Calculated properties

PBEsol run on hydroxylated α-cristobalite SiO2(101) (single silanols, 4.9 OH/nm²), band of the symmetric C-H stretch of CH3 bonded to C (4 modes per cell) at the reacting site after the step O-SiMe3* + [AlMe2(OiPr)]2 → O-Al2Me3(OiPr)2* + SiMe4 (earlier: SiMe3(NMe2) binds at O-H and loses NMe2 as HNMe2), 1.6 nm² surface cell (remark: not checked against measurements; the product may have lower forms; rough, from few k-points) finished: in-plane IR intensity per cell (x + y) = 30 km/mol